Calculated properties

Crystal, Symmetry, System, Theory, Remark, Result
BAlAs2, Pmm2, -1.5% biaxial strain in the (001) plane, DFT-LDA, -, energy relative to the unstrained structure 4.566 meV/atom; average in-plane stress (tensile positive) -2.822 GPa
Pb3Hf2SnO9, P3m1, -, WC, doubtful: it includes the strain energy of another functional's geometry, formation energy from the elements -2.25 eV atom⁻¹